## Pa<sub>3</sub>Co<sub>3</sub>Sb<sub>4</sub> in I-43d
r2SCAN+rVV10 results
bulk modulus: 144 GPa

## YAlO3 in Imma
r2SCAN results
density: 5.38 g/cm³
energy above competing phases: 25 meV/atom
cohesive energy: 6.86 eV/atom
lab value: YAlO3 (perovskite, Pnma): density 5.35 g/cm³ (from unit-cell volume)

## Th<sub>3</sub>Pd<sub>5</sub> in P-62m
r2SCAN results
formation energy: -0.89 eV/atom

## AgBeF<sub>5</sub> in P4/n
r2SCAN results
density: 4.25 g/cm³
energy above competing phases: 38 meV/atom
cohesive energy: 3.70 eV/atom

## NbXeBr<sub>5</sub> in P-1
HSE06 results
calculated band gap: 2.61 eV

## LiMnVCl<sub>6</sub> in P312
PBEsol+U results
remark: relaxed again to a c axis 8% longer than its try's
static dielectric constant: 6.2

## NiVO3 in P-1, u: 9.0, double counting: following, kelvin: 600
PBEsol+DMFT at 600 K with U = 9 eV results
magnetic ions' share of the states at the poorer edge of the gap by DMFT, taken as 0 if there is no gap or a wide band sets it: 81 %

## ScMgGe in P-62m
r2SCAN results
density: 4.00 g/cm³
energy above competing phases: 69 meV/atom
cohesive energy: 3.79 eV/atom
states at Fermi level: 0.34 per eV per atom